{"compound": "Ni thermal ALD on Ni(111) with Ni(CO)4 as the precursor and H2O2 as the co-reactant", "system": "doses: 10 Pa for 2 s then 100 Pa for 10 s, with 5 s purges", "method": "a mean-field microkinetic model on optB88-vdW//rev-vdW-DF2 (worse than guessing on published processes)", "remark": "this model missed its lab check; the model has no sink for the precursor's carbon, so any that stays limits growth; unlimited, CVD-like growth from an endless supply of gas", "net Ni growth per cycle at 100 °C [atoms/nm²]": 11, "net Ni growth per cycle at 200 °C [atoms/nm²]": 5400}